At the ωB97M(2) with measured sublimation enthalpies level, the reaction MoH2Cp2(g) + 5 N2H4(g) → Mo(s) + 10 HCN(g) + 11 H2(g) (remark: the same calculation in ωB97M-V missed its lab check) shows an enthalpy of reaction at 298 K of 6.55 eV. At the ωB97M(2) with measured sublimation enthalpies level, the reaction Ru(C2H5)Cp(CO)2(g) + CH3OH(g) → Ru(s) + 7/2 C2H4(g) + 3 CO(g) (remark: the same calculation in ωB97M-V missed its lab check) shows an enthalpy of reaction at 298 K of 3.28 eV.